We ran rev-vdW-DF2 on W2GeSi3 (Amm2) and found that its density of states within about 0.4 eV of the Fermi level is 0.167 states/eV per atom.
When the (11-20) facet of Al3As2Sb (P3m1, No. 156) (6.2 Å thick layer) is calculated with PBE, the ionization energy is 5.0 eV.